## (101) surface of α-cristobalite SiO₂ with a single-silanol density of 4.9 nm⁻², surface O atom (bonded to Si, and to V of the adsorbate; 0.3 Å below the adsorbate-free surface's top heavy atom) beside the adsorbed product of the step O-VCl3* + H2O → O-VCl2(OH)* + HCl (earlier: VCl4 binds at O-H and loses Cl as HCl), coverage = 0.61/nm2
HSE06 ΔSCF on r2SCAN+rVV10 geometries results
remark: its lab check passed, but had no case like this; the product may have lower forms
E_B(O 1s) (adsorbate-free surface E_vac = 0, calibrated to one experimental line): 537.39 eV
oxygen 1s core-electron binding energy shift (ΔCEBE) from the same level in the substrate: -0.56 eV

## HfO₂(001) (monoclinic, clean surface), surface O atom (bonded to 2 Hf, and to Si of the adsorbate; 0.1 Å above the adsorbate-free surface's top heavy atom) beside reacted SiMe3(NHSiMe3) (split into C3H10NSi (on Hf) and C3H9Si (on O)), coverage = 0.95/nm2
HSE06 ΔSCF on r2SCAN+rVV10 geometries results
remark: its lab check passed, but had no case like this; the surface is metastable, as it has a lower form; other products may be lower
E_B(O 1s) (adsorbate-free surface E_vac = 0, calibrated to one experimental line): 536.90 eV
oxygen 1s core-electron binding energy shift (ΔCEBE) from the same level in the substrate: 0.86 eV